DFT results

| crystal | space group | functional | net magnetic moment μ [μB/atom] |
|---|---|---|---|
| orthorhombic RbSrPSe2S2 | Pnma, No. 62 | r2SCAN+rVV10 | 0.0 |
| delafossite AgInO2 | R-3m | r2SCAN+rVV10 | 0.0 |
| rhombohedral cesium bromate (CsBrO3) | R3m, No. 160 | r2SCAN | 0.0 |
| tetragonal Na4ZnPCl3 | P4/nmm, No. 129 | r2SCAN+rVV10 | 0.0 |